Relaxed structures from a DFT study of interstitial Be at the B core of the 30° Shockley partial in BAs (F-43m)

They can include metastable forms and reference structures, such as a clean host or a free molecule. Learned potentials proposed many of the starting structures, and made any amorphous part.

The defect in the dipole's cell (As288B288Be, charge +1, net moment 1 μB), relaxed in r2SCAN:
577
Lattice="18.0959 -16.6167 0.8433 17.1672 16.6167 -0.6945 0 0 13.5337" pbc="T T T"
As 10.554 7.943 -0.267
B 12.528 8.63 -0.169
B 24.256 8.644 -0.21
B 14.575 3.103 -0.058
B 20.43 3.118 -0.056
As 14.524 5.175 -0.114
As 20.389 5.186 -0.095
B 16.479 5.867 -0.092
B 22.325 5.889 -0.145
As 16.463 7.938 -0.104
As 22.314 7.949 -0.148
B 18.417 8.628 -0.1
As 12.548 10.713 -0.149
As 18.426 10.699 -0.076
B 14.523 11.395 -0.085
B 20.378 11.388 -0.095
As 18.499 2.415 -0.023
As 14.574 13.47 -0.018
As 20.407 13.459 -0.039
B 16.546 14.167 0.008
As 10.888 -0.383 0.143
As 16.666 -0.353 0.087
B 12.792 0.328 0.079
B 18.594 0.344 0.064
B 22.654 -2.41 0.22
B 10.936 -2.466 0.252
As 24.711 -5.861 0.378
B 9.053 -5.29 0.403
As 9.044 -3.263 0.396
As 26.693 -3.032 0.417
As 7.092 -5.927 0.502
B 26.685 -5.145 0.472
B 5.183 -2.469 0.611
As 5.244 -0.369 0.75
B 28.712 -2.398 0.77
B 3.35 0.348 0.825
As 34.772 -0.355 0.972
B 32.858 0.355 1.017
As 3.55 2.43 1.007
As 28.913 -0.324 1.131
B 5.557 3.104 1.084
As 5.597 5.183 1.157
B 29.155 3.196 1.293
As 29.148 5.246 1.319
B 7.583 5.849 1.319
As 27.219 2.549 1.418
B 25.247 5.914 1.438
B 9.567 8.652 1.39
As 9.644 2.357 1.496
B 23.325 3.155 1.543
As 11.563 5.164 1.494
As 23.308 5.22 1.534
As 13.516 7.941 1.54
As 25.24 7.969 1.452
As 21.409 2.427 1.636
B 11.605 3.085 1.563
As 17.465 5.177 1.609
B 13.527 5.863 1.557
B 19.41 5.87 1.598
As 19.393 7.938 1.588
B 15.481 8.629 1.583
B 21.339 8.628 1.558
As 15.495 10.704 1.608
As 21.342 10.69 1.578
B 17.457 11.394 1.626
As 25.386 -0.356 1.685
B 21.531 0.357 1.719
As 15.572 2.411 1.66
B 17.515 3.107 1.658
As 17.5 13.468 1.688
B 19.457 14.164 1.679
B 17.756 -13.472 1.845
As 8.077 -0.561 1.845
As 13.754 -0.361 1.798
As 19.597 -0.349 1.761
B 9.889 0.308 1.811
B 15.682 0.34 1.766
As 15.799 -14.171 1.853
As 17.802 -11.401 1.906
B 19.765 -10.713 1.925
As 19.781 -8.638 1.949
B 15.871 -7.943 1.945
As 15.853 -5.875 1.933
B 17.8 -5.184 1.922
As 11.912 -3.14 1.945
As 17.752 -3.114 1.872
B 13.839 -2.433 1.883
B 19.698 -2.42 1.869
B 13.925 -10.694 1.957
As 13.924 -8.631 1.975
B 21.746 -7.954 1.992
As 21.737 -5.876 1.974
B 11.948 -5.208 1.988
B 23.702 -5.185 2.037
As 23.661 -3.107 1.965
B 25.628 -2.406 2.037
B 27.232 0.505 1.988
As 25.696 -8.669 2.139
B 10.027 -7.979 2.075
As 10.018 -5.93 2.082
B 8.068 -2.564 2.094
As 27.681 -5.866 2.209
B 6.118 -5.248 2.218
As 6.13 -3.194 2.258
B 29.666 -5.205 2.376
B 6.335 0.314 2.444
As 29.713 -3.127 2.451
B 31.713 -2.444 2.527
As 2.383 -0.359 2.501
B 0.465 0.35 2.548
As 31.915 -0.357 2.696
B 30.038 0.358 2.775
As 6.555 2.381 2.774
As 30.099 2.455 2.928
B 28.178 5.923 3.035
Be 26.062 1.371 3.094
B 8.578 3.025 3.091
B 26.207 3.301 3.147
As 8.578 5.132 3.056
As 26.209 5.309 3.131
As 10.554 7.945 3.118
B 10.554 5.848 3.151
B 22.333 5.883 3.246
As 22.317 7.947 3.237
B 12.528 8.632 3.217
B 24.264 8.632 3.173
As 12.546 10.716 3.241
As 12.62 2.397 3.303
As 24.208 2.546 3.287
B 14.571 3.101 3.327
B 20.441 3.116 3.335
As 14.523 5.174 3.27
As 20.394 5.184 3.29
B 16.478 5.866 3.292
As 16.463 7.938 3.279
B 18.417 8.629 3.284
As 18.428 10.7 3.307
B 14.521 11.397 3.303
B 20.381 11.39 3.288
As 20.416 13.463 3.342
B 18.613 0.344 3.445
B 24.367 0.359 3.395
As 18.507 2.415 3.362
As 14.568 13.472 3.375
B 16.541 14.168 3.398
As 18.707 -14.177 3.525
B 20.683 -13.479 3.55
As 10.827 -0.386 3.541
As 16.68 -0.352 3.466
As 22.471 -0.336 3.452
B 12.755 0.327 3.475
B 14.863 -13.459 3.575
As 14.888 -11.391 3.629
As 20.736 -11.407 3.617
B 16.838 -10.704 3.609
As 16.847 -8.633 3.633
B 18.802 -7.946 3.637
As 18.786 -5.874 3.624
B 14.871 -5.189 3.625
B 20.743 -5.186 3.645
As 14.827 -3.12 3.578
As 20.693 -3.112 3.588
B 10.926 -2.458 3.638
B 16.763 -2.423 3.551
B 22.648 -2.411 3.612
B 22.713 -10.728 3.68
As 11.005 -8.644 3.745
As 22.734 -8.645 3.701
B 12.949 -7.949 3.68
As 12.931 -5.886 3.67
B 24.709 -7.96 3.797
As 24.713 -5.865 3.764
B 9.039 -5.248 3.791
As 9.018 -3.19 3.786
As 26.709 -3.051 3.811
As 7.093 -5.927 3.884
B 26.691 -5.155 3.855
B 5.2 -2.47 3.993
B 28.739 -2.409 4.136
As 5.314 -0.381 4.115
B 3.393 0.341 4.19
B 27.258 0.526 4.187
As 34.753 -0.355 4.381
As 29.025 -0.338 4.418
B 32.832 0.354 4.433
As 3.559 2.426 4.385
B 5.561 3.101 4.459
As 5.6 5.182 4.537
B 29.162 3.203 4.643
As 29.153 5.25 4.699
B 7.584 5.848 4.701
As 27.24 2.549 4.792
B 9.566 8.654 4.776
As 9.625 2.351 4.88
B 11.595 3.078 4.947
As 11.559 5.16 4.879
As 23.306 5.221 4.944
B 13.525 5.86 4.941
B 25.245 5.918 4.863
As 13.516 7.938 4.923
As 25.24 7.97 4.854
B 21.338 8.626 4.942
As 15.575 2.411 5.041
As 21.405 2.426 5.047
B 17.516 3.107 5.041
B 23.319 3.157 5.028
As 17.466 5.177 4.992
B 19.411 5.87 4.983
As 19.392 7.937 4.971
B 15.481 8.627 4.966
As 15.497 10.701 4.991
As 21.339 10.688 4.962
B 17.459 11.393 5.009
As 25.515 -0.316 5.073
B 15.689 0.34 5.141
B 21.517 0.355 5.14
As 17.504 13.466 5.069
B 19.462 14.164 5.059
As 15.794 -14.172 5.247
B 17.753 -13.472 5.235
As 13.765 -0.361 5.168
As 19.589 -0.35 5.16
B 9.806 0.299 5.214
As 17.801 -11.4 5.293
B 13.927 -10.69 5.338
B 19.764 -10.711 5.31
As 19.782 -8.637 5.334
B 15.872 -7.942 5.329
As 15.852 -5.875 5.318
B 17.799 -5.184 5.306
As 11.915 -3.14 5.323
As 17.75 -3.114 5.257
As 23.674 -3.093 5.349
B 13.842 -2.433 5.262
B 19.695 -2.421 5.257
As 13.925 -8.629 5.36
B 21.748 -7.951 5.376
As 21.741 -5.872 5.358
B 11.95 -5.209 5.368
B 23.707 -5.176 5.418
B 25.647 -2.384 5.401
As 25.696 -8.669 5.523
B 10.027 -7.98 5.455
As 10.019 -5.932 5.453
B 8.05 -2.56 5.526
As 27.677 -5.863 5.598
B 6.115 -5.252 5.603
As 6.12 -3.201 5.649
B 29.659 -5.196 5.766
As 8.051 -0.557 5.809
B 6.247 0.328 5.848
As 29.698 -3.112 5.851
B 31.694 -2.436 5.919
As 2.406 -0.359 5.869
B 0.491 0.35 5.92
As 31.817 -0.344 6.113
B 29.871 0.385 6.207
As 6.535 2.388 6.163
As 30.044 2.466 6.325
As 8.575 5.132 6.442
B 28.177 5.914 6.422
B 8.571 3.026 6.478
B 26.246 3.144 6.55
As 26.239 5.221 6.52
B 10.552 5.847 6.534
As 10.554 7.943 6.501
B 22.325 5.89 6.64
As 22.314 7.95 6.624
B 12.528 8.631 6.598
B 24.256 8.644 6.558
As 12.548 10.714 6.621
As 12.627 2.398 6.683
As 18.5 2.415 6.748
As 24.338 2.446 6.675
B 14.575 3.103 6.709
B 20.43 3.118 6.73
As 14.524 5.175 6.653
As 20.389 5.186 6.677
B 16.479 5.867 6.675
As 16.463 7.938 6.663
B 18.417 8.628 6.668
As 18.426 10.699 6.691
B 14.523 11.396 6.682
B 20.378 11.388 6.673
As 20.407 13.459 6.727
As 22.546 -0.341 6.826
B 12.793 0.328 6.845
B 18.596 0.344 6.832
B 24.489 0.387 6.768
As 14.574 13.47 6.751
B 16.546 14.168 6.775
As 18.715 -14.177 6.906
B 20.689 -13.48 6.93
B 16.759 -2.424 6.936
As 10.888 -0.383 6.91
As 16.667 -0.353 6.851
B 14.835 -13.465 6.962
As 14.878 -11.395 7.015
As 20.739 -11.407 6.999
B 16.832 -10.707 6.994
As 16.844 -8.635 7.017
B 18.8 -7.946 7.021
As 18.787 -5.874 7.007
B 14.868 -5.189 7.009
B 20.743 -5.185 7.029
As 14.822 -3.12 6.962
As 20.698 -3.111 6.971
B 10.936 -2.466 7.019
B 22.653 -2.411 6.994
B 22.715 -10.73 7.062
As 11.002 -8.647 7.13
As 22.735 -8.646 7.084
B 12.946 -7.95 7.064
As 12.928 -5.886 7.054
As 24.71 -5.861 7.149
B 24.708 -7.958 7.18
B 9.053 -5.29 7.17
B 26.683 -5.142 7.241
As 9.044 -3.263 7.162
As 26.692 -3.03 7.202
As 7.092 -5.927 7.267
B 5.183 -2.469 7.378
B 28.71 -2.378 7.542
As 5.244 -0.369 7.516
B 3.35 0.348 7.592
As 34.771 -0.355 7.74
B 32.859 0.355 7.789
As 3.55 2.431 7.774
As 28.856 -0.298 7.922
B 5.557 3.104 7.851
As 5.597 5.184 7.924
B 29.115 3.191 8.064
As 29.143 5.239 8.092
B 7.583 5.85 8.086
B 25.244 5.925 8.218
As 25.239 7.972 8.22
B 9.567 8.655 8.158
As 9.644 2.357 8.263
As 27.184 2.527 8.266
B 11.605 3.085 8.33
As 11.563 5.164 8.261
As 23.315 5.205 8.313
B 13.527 5.863 8.324
As 13.516 7.941 8.307
B 15.481 8.629 8.35
B 21.338 8.629 8.327
As 21.342 10.691 8.346
As 15.572 2.411 8.427
As 21.424 2.424 8.416
B 17.514 3.107 8.427
B 23.346 3.139 8.362
As 17.465 5.177 8.377
B 19.41 5.871 8.368
As 19.393 7.938 8.356
As 15.495 10.704 8.375
B 17.457 11.395 8.393
B 19.457 14.164 8.446
As 19.595 -0.35 8.528
As 25.397 -0.298 8.529
B 15.682 0.34 8.532
B 21.523 0.353 8.499
As 17.5 13.468 8.455
As 15.797 -14.171 8.622
B 17.754 -13.472 8.612
As 17.751 -3.115 8.639
B 13.84 -2.433 8.65
B 19.695 -2.421 8.637
As 8.078 -0.561 8.612
As 13.754 -0.361 8.564
B 9.889 0.308 8.578
As 17.802 -11.401 8.674
B 13.918 -10.694 8.725
B 19.764 -10.713 8.692
As 13.923 -8.632 8.743
As 19.781 -8.638 8.717
B 15.869 -7.943 8.712
As 15.852 -5.876 8.7
As 21.737 -5.875 8.741
B 17.799 -5.185 8.689
As 11.912 -3.14 8.712
As 23.665 -3.098 8.735
B 10.026 -7.977 8.844
B 21.746 -7.952 8.759
As 10.018 -5.929 8.849
B 11.948 -5.208 8.755
B 23.7 -5.177 8.804
B 25.616 -2.362 8.793
As 25.696 -8.667 8.906
B 8.068 -2.564 8.86
B 27.166 0.571 8.936
As 27.68 -5.862 8.977
B 6.118 -5.248 8.985
As 6.13 -3.195 9.024
B 29.664 -5.198 9.143
As 29.709 -3.118 9.217
B 6.335 0.314 9.211
B 31.711 -2.441 9.293
As 2.383 -0.359 9.268
B 0.465 0.35 9.315
As 31.906 -0.356 9.462
B 30.031 0.351 9.539
As 6.555 2.381 9.541
As 30.086 2.454 9.693
As 8.578 5.133 9.823
B 28.169 5.929 9.803
B 8.578 3.025 9.858
B 26.201 3.296 9.907
As 26.207 5.3 9.9
B 10.554 5.848 9.917
As 10.554 7.946 9.884
B 24.263 8.635 9.941
As 24.321 2.462 10.047
As 14.522 5.174 10.036
B 22.335 5.883 10.013
As 16.462 7.938 10.046
As 22.318 7.945 10.005
B 12.527 8.634 9.984
As 12.545 10.718 10.005
As 12.62 2.397 10.07
As 18.508 2.415 10.129
B 14.571 3.101 10.094
B 20.441 3.114 10.102
As 20.396 5.183 10.057
B 16.477 5.866 10.059
B 18.417 8.63 10.051
As 18.428 10.701 10.073
B 14.52 11.398 10.07
B 20.381 11.391 10.055
As 14.568 13.473 10.139
As 20.416 13.463 10.109
As 16.678 -0.352 10.233
As 22.471 -0.338 10.224
B 12.756 0.327 10.242
B 18.61 0.344 10.211
B 24.352 0.372 10.156
B 16.54 14.168 10.164
As 18.706 -14.177 10.291
B 14.852 -13.46 10.34
B 20.682 -13.479 10.317
As 14.827 -3.12 10.344
B 16.763 -2.423 10.318
As 10.827 -0.386 10.308
As 14.885 -11.393 10.395
As 20.736 -11.407 10.384
B 16.835 -10.705 10.376
B 22.713 -10.728 10.447
As 16.845 -8.634 10.399
B 12.947 -7.946 10.446
B 18.8 -7.947 10.404
As 12.932 -5.885 10.436
As 18.785 -5.876 10.391
B 14.871 -5.188 10.392
B 20.739 -5.187 10.412
As 20.692 -3.115 10.355
B 10.926 -2.457 10.405
B 22.638 -2.408 10.377
As 11.006 -8.644 10.512
As 22.734 -8.644 10.467
As 24.713 -5.861 10.529
B 24.708 -7.957 10.563
B 9.039 -5.247 10.558
B 26.688 -5.144 10.62
As 9.018 -3.19 10.553
As 26.703 -3.038 10.567
As 7.092 -5.926 10.652
B 5.2 -2.47 10.76
B 27.23 0.566 10.763
B 28.736 -2.395 10.901
As 5.315 -0.381 10.882
B 3.394 0.341 10.957
As 34.752 -0.355 11.147
As 28.987 -0.321 11.174
B 32.832 0.353 11.193
As 3.559 2.426 11.151
B 5.561 3.101 11.226
As 5.6 5.182 11.304
B 29.135 3.201 11.408
As 27.217 2.517 11.473
As 29.15 5.244 11.46
B 7.584 5.848 11.468
B 9.566 8.655 11.542
As 9.625 2.351 11.647
As 11.559 5.16 11.646
B 25.243 5.926 11.618
As 25.239 7.972 11.622
B 11.595 3.078 11.714
B 23.341 3.14 11.734
As 23.313 5.206 11.698
B 13.525 5.86 11.708
B 19.41 5.871 11.746
As 13.516 7.938 11.689
As 19.392 7.937 11.737
B 15.481 8.627 11.733
B 21.337 8.627 11.707
As 21.339 10.688 11.729
As 25.522 -0.284 11.766
As 15.574 2.411 11.807
As 21.42 2.425 11.801
B 17.515 3.107 11.805
As 17.465 5.177 11.758
As 15.497 10.701 11.757
B 17.459 11.393 11.776
As 17.504 13.466 11.835
B 19.462 14.164 11.826
As 13.765 -0.361 11.935
As 19.584 -0.35 11.928
B 15.689 0.34 11.908
B 21.504 0.353 11.896
As 15.791 -14.172 12.009
B 17.751 -13.472 12.001
As 17.75 -3.115 12.024
B 13.842 -2.433 12.029
B 19.693 -2.421 12.023
B 9.806 0.299 11.981
As 17.8 -11.401 12.058
B 13.922 -10.69 12.103
B 19.763 -10.711 12.076
As 13.925 -8.63 12.125
As 19.781 -8.637 12.1
B 15.87 -7.942 12.096
B 21.747 -7.95 12.143
As 15.852 -5.875 12.084
As 21.741 -5.87 12.123
B 11.95 -5.208 12.135
B 17.798 -5.185 12.073
As 11.915 -3.14 12.09
As 23.678 -3.087 12.108
B 10.026 -7.978 12.22
As 10.02 -5.931 12.22
B 23.707 -5.171 12.183
B 25.641 -2.348 12.15
As 25.696 -8.668 12.289
B 8.05 -2.56 12.293
As 27.677 -5.861 12.36
B 6.115 -5.252 12.37
As 6.121 -3.201 12.416
B 29.659 -5.195 12.532
As 29.699 -3.111 12.606
As 8.051 -0.557 12.576
As 2.406 -0.359 12.636
B 6.247 0.328 12.615
B 31.694 -2.437 12.684
B 0.491 0.35 12.686
As 31.818 -0.345 12.872
B 29.874 0.389 12.939
As 6.535 2.388 12.929
As 30.046 2.468 13.07
B 8.571 3.025 13.244
B 26.249 3.136 13.246
As 8.575 5.132 13.208
B 28.179 5.913 13.18
As 26.241 5.218 13.268
B 10.552 5.847 13.301
As 24.338 2.447 13.409
B 24.488 0.388 13.471
As 12.626 2.398 13.45
As 22.543 -0.34 13.576
As 18.715 -14.177 13.671
B 14.837 -13.466 13.727
B 20.689 -13.48 13.696
As 14.822 -3.12 13.729
As 20.699 -3.111 13.735
B 16.759 -2.424 13.703
As 14.879 -11.395 13.778
As 20.739 -11.407 13.765
B 16.833 -10.707 13.76
B 22.716 -10.73 13.829
As 16.845 -8.635 13.782
As 22.735 -8.646 13.85
B 12.946 -7.95 13.829
B 18.8 -7.946 13.787
As 12.928 -5.886 13.82
As 18.787 -5.874 13.773
B 14.868 -5.189 13.776
B 20.744 -5.185 13.794
As 11.002 -8.648 13.894
B 24.708 -7.958 13.946
